Y2ClF, sheet
functional: SevenNet-0 (machine-learned potential)
remark: doubtful: the cell and its end members may not have kept one structure
energy of mixing from YCl and YF as such sheets: -9.587 meV/atom